Crystal & Theory & Work of separation [J/m²] & Closest atomic contact across the interface [Å] & Interface dipole potential [eV] \\
\hline
P-31m CdAs2O6(10-11) on I-42d CuInSe2(110) & r2SCAN+rVV10 & 0.468 & 2.11 & 0.683 \\